Simulation summary

Task: estimate the r²SCAN+rVV10 result for a C12H12Dy2N2O16(10-1) slab (#2) (H (out of HO) termination above H (out of DyH), a half-occupied layer of O, H, O, a half-occupied layer of O, Dy (out of DyH), 2 C, O (out of HO) and H, from the bulk band edges) (remark: 4f levels left out).
Answer: E_vac − E_CBM 3.49 eV

Q: What does r2SCAN give for a half-Heusler ScNiBi(100) slab (a half-occupied layer of Ni termination above ScBi)?
A: The Ni surface-atom displacement along the outward normal, referenced to the slab center is -0.40 Å.

Q: What does r2SCAN give for a Sc2GeO5(100) slab (#15) (O termination above ScO, GeO, ScO, O, O, ScO, GeO, ScO, O, O and ScO)?
A: The surface energy γ is 1.12 J m⁻².

Task: estimate the r2SCAN result for an orthorhombic zinc monoantimonide(001) slab (#61) (Zn termination above Sb).
Answer: Zn surface-atom displacement along the outward normal, referenced to the slab center -0.88 Å

Q: What does r2SCAN give for a rhombohedral trinickel diselenide(10-11) slab (NiSe termination above Ni)?
A: The half the trace of the surface stress tensor (tensile positive) is 1.2 N/m.

Task: estimate the r²SCAN with HSE06 band edges result for a substitutional nitrogen impurity at the oxygen site in LuTaO4 (lutetium tantalate) (#88) (in the growth environment that most promotes this defect) (remark: further charges may be stable).
Answer: defect formation energy at mid-gap 1.28 eV

Q: What does r2SCAN give for IrSiTe (#14)?
A: The calculated smallest same-k valence-to-conduction gap with SOC is 1.35 eV.

Task: estimate the r2SCAN result for a beta-niobium subcarbide(10-10) slab (Nb2C termination above Nb2C).
Answer: average surface formation energy 3.10 J m⁻² and mean direction-averaged surface stress (tensile positive) 0.5 N/m

Q: What does r2SCAN give for a neutral missing barium atom in BaZnSiO4 (barium zinc orthosilicate) (#173) (barium-rich environment, lattice site 2b: x/a = 1/3, y/b = 2/3, z/c = 0.03)?
A: The formation energy before geometry optimization is 11.24 eV and the total moment difference (final − initial) is 2 Bohr magnetons.

Q: What does HSE06 give for a substitutional barium impurity at the silicon site in 4H-silicon carbide (#186) (on the 2a site, fractional coordinates 0, 0, 0)?
A: The charge-state transition level (1−/2−) referenced to the VBM is 1.92 eV and the charge-state transition level (1−/2−) under the CBM is 1.22 eV.

Task: estimate the HSE06 result for a molybdenum–sulfur divacancy in molybdenite (molybdenum disulphide) (#194) (remark: a lower state of v_Mo–v_S(-1) may be missing).
Answer: μ_spin(q = -1) 1 Bohr magnetons

Task: estimate the r2SCAN result for a TbRh2Si2(001) slab (#139) (a half-occupied layer of Tb termination above Si).
Answer: surface energy γ 1.75 J m⁻²

Q: What does r2SCAN give for a random alloy of Pt0.733Ag0.267S (P42/mmc)?
A: The V/N is 19.7 A^3/atom.

Task: estimate the r²SCAN+rVV10 result for a Ba2FeSbS5(100) slab (#62) (S termination above Sb).
Answer: sphere-integrated magnetisation of the outermost iron atoms 3.50 Bohr magnetons

Task: estimate the r2SCAN result for a LiSr3RuO6(11-20) slab (#167) (2 Sr termination above 2 O).
Answer: half the trace of the surface stress tensor (tensile positive) 1.0 N/m

Q: What does r²SCAN with HSE06 band edges give for Al on Zn's site in Ba2ZnN2 (I4/mmm)?
A: The 300 K emission peak width (FWHM) for capture of a VBM hole by the 0 charge state is 0.44 eV.